Q: What does HSE06 give for the K–Ga complex (K_i–Ga_Si) in low quartz (silicon(IV) oxide) (charge +1, spin 1/2, about C1 symmetry, nucleus: O with 1 Si at 1.69 Å and 1 Ga at 1.93 Å, with the most spin) (remark: HSE06, which gave the structure, may spread the hole too far)?
A: The isotropic part of the ¹⁷O hyperfine tensor is -46.1 MHz, the anisotropic ¹⁷O hyperfine coupling constant b (A∥ = a + 2b) is -111 MHz, the nuclear quadrupole coupling constant of ¹⁷O is -10.7 MHz, the asymmetry parameter η is 0.62, the net spin within the atom's Voronoi cell is 0.706 electrons and the atomic s spin population ρ_s (PAW sphere) is 0.011 electrons.

Q: What does HSE06 give for the H–La complex (H_i–La_Zr) in monoclinic zirconium oxide (charge +1, spin 1/2, about C1 symmetry, nucleus: O with 1 O at 2.10 Å and 4 Zr at 2.22 to 2.45 Å, 2.1 Å from the atom with the most spin) (remark: a lower, rearranged state exists)?
A: The isotropic part of the ¹⁷O hyperfine tensor is -73.8 MHz, the anisotropic ¹⁷O hyperfine coupling constant b (A∥ = a + 2b) is -73.1 MHz, the nuclear quadrupole coupling constant of ¹⁷O is -7.19 MHz, the asymmetry parameter η is 0.03, the net spin within the atom's Voronoi cell is 0.452 electrons and the atomic s spin population ρ_s (PAW sphere) is 0.012 electrons.

Task: estimate the PBEsol on HSE06 geometries result for a Be-for-Al substitution in alpha-aluminium oxide (R-3c, no. 167) (charge +1, spin 1, about C1 symmetry, nucleus: O with 3 Al at 1.89 to 1.98 Å, with the most spin, mean of 2 alike).
Answer: isotropic part of the ¹⁷O hyperfine tensor -12.7 MHz, anisotropic ¹⁷O hyperfine coupling constant b (A∥ = a + 2b) -42.6 MHz, nuclear quadrupole coupling constant of ¹⁷O -7.88 MHz and net spin within the atom's Voronoi cell 0.573 electrons

Q: What does DD-PBE0 on HSE06 geometries give for the Sc–Mg complex (Sc_Hf–Mg_Hf) in ferroelectric orthorhombic hafnium dioxide (charge 0, spin 1/2, about C1 symmetry, nucleus: O with 3 Hf at 2.05 to 2.26 Å, 2.48 Å from the atom with the most spin) (remark: a lower, rearranged state exists; the electron may be partly the host's own)?
A: The isotropic part of the ¹⁷O hyperfine tensor is -23.0 MHz, the anisotropic ¹⁷O hyperfine coupling constant b (A∥ = a + 2b) is -23.3 MHz and the net spin within the atom's Voronoi cell is 0.137 electrons.